- SrCN2(01-12)/Cu3VSe4(110) junction: r2SCAN+rVV10 with HSE06 band edges valence-band edge of SrCN2 above that of Cu3VSe4 -1.17 eV, conduction-band edge of SrCN2 above that of Cu3VSe4 1.54 eV